Computed values

[PBE+U] K2NiV2O7 [P2, no. 3]: formation energy from the elements = -2.23 eV per atom
[revTPSS] W2MoO9 [Cmmm] (remark: doubtful: it includes the strain energy of another functional's geometry): formation energy from the elements = -1.87 eV per atom
[DFT-LDA] HfPtSe4 [P-3m1, no. 164]: formation energy from the elements = -0.86 eV per atom
[PET-OMAD-S (machine-learned potential)] GeSe [P63/mmc] (remark: doubtful: it includes the strain energy of another functional's geometry): formation energy from the elements = -0.17 eV per atom; vs experiment: GeSe (Pnma): formation enthalpy -50.3 kJ/mol, or -0.261 eV/atom (298.15 K, fluorine combustion calorimetry)
[GGA-PBE] InScO3 [P63/mmc]: formation energy from the elements = -2.46 eV per atom
[SevenNet-l3i5 (machine-learned potential)] La2PbSnO6 [P4/mmm, no. 123]: formation energy from the elements = -1.86 eV per atom
[SCAN] HfWN2 [P-3m1] (remark: doubtful: it includes the strain energy of another functional's geometry): formation energy from the elements = -0.86 eV per atom
[PET-MAD-S 1.6 (machine-learned potential)] InSe [I4/mcm, no. 140]: formation energy from the elements = -0.56 eV per atom; vs experiment: InSe (rhombohedral, R3m): formation enthalpy -118 kJ/mol (298 K)
[rev-vdW-DF2] WMoSe2Te2 [P3m1]: formation energy from the elements = -0.36 eV per atom
[GGA-PBEsol] Y2ScAlO6 [P4/mmm, no. 123]: formation energy from the elements = -3.21 eV per atom
[SevenNet-0 (machine-learned potential)] MgGe2SnO5 [P3m1, no. 156] (remark: doubtful: it includes the strain energy of another functional's geometry): formation energy from the elements = -1.40 eV per atom
[GGA-PBE] TiTa3Co8 [P-4m2, no. 115] (remark: doubtful: it includes the strain energy of another functional's geometry): formation energy from the elements = -0.23 eV per atom
[PBE+D3(BJ)] Mo4S4SeTe3 [Cm, no. 8]: formation energy from the elements = -0.64 eV per atom
[MACE-MPA-0 (machine-learned potential)] Sr3Zr3In2C2 [P-4m2, no. 115]: formation energy from the elements = -0.06 eV per atom
[TPSS] BaTaAsO2 [P4/mmm, no. 123]: formation energy from the elements = -1.85 eV per atom
[DFT-LDA] Pb2SSe [Amm2, no. 38] (remark: doubtful: it includes the strain energy of another functional's geometry): formation energy from the elements = -0.56 eV per atom
[r²SCAN] Pt6GeSi2 [P-6, no. 174]: formation energy from the elements = -0.56 eV per atom
[r²SCAN] BP [P-6m2, no. 187] (remark: doubtful: it includes the strain energy of another functional's geometry): formation energy from the elements = -0.10 eV per atom; vs experiment: BP (cubic, F-43m): formation enthalpy -27.6 kcal/mol (298 K)
[GGA-PBE] Hf3TiN4 [Pm-3m]: formation energy from the elements = -1.67 eV per atom
[GGA-PBEsol] AgCuN [P63/mmc, no. 194], P63mc symmetry prior to optimization: formation energy from the elements = 0.75 eV per atom
[GGA-PBE] Sc5Ga2N7 [C2/m, no. 12] (remark: doubtful: it includes the strain energy of another functional's geometry): formation energy from the elements = -1.34 eV per atom
[r2SCAN+D3(BJ)] SnSiO4 [Cmmm, no. 65]: formation energy from the elements = -2.29 eV per atom
[MACE-MPA-0 (machine-learned potential)] HfSi [Cmmm, no. 65]: formation energy from the elements = -0.44 eV per atom; vs experiment: HfSi (Pnma): formation enthalpy -34 kcal/mol, or -0.737 eV/atom (298 K, listed as formation energy)
[GGA-PBE] Ta2Nb2CN3 [P3m1, no. 156]: formation energy from the elements = -0.99 eV per atom